Simulation summary

## cubic Cs₂F₆KNi (space group Fm3̄m)
DFT (r2SCAN) results
remark: doubtful: the run may have ended in a false, metastable or unconverged electronic or spin state
volume: 18.0 Å³/atom